compound	space group	case	method	result
zinc-blende GaAs	-	Co_i center, charge state +1, S = 1, approximately Td symmetry	HSE06	combined contribution of all arsenic atoms to the net spin magnetisation 0.03 electrons; combined contribution of all cobalt atoms to the net spin magnetisation 1.90 electrons; combined contribution of all gallium atoms to the net spin magnetisation 0.07 electrons
wurtzite GaN	P63mc	As on N's site next to Ca on Ga's site, charge +2, spin 1/2, about C1 symmetry	PBEsol on HSE06 geometries	combined contribution of all arsenic atoms to the net spin magnetisation 0.36 electrons; combined contribution of all calcium atoms to the net spin magnetisation 0.02 electrons; combined contribution of all gallium atoms to the net spin magnetisation 0.13 electrons; combined contribution of all nitrogen atoms to the net spin magnetisation 0.49 electrons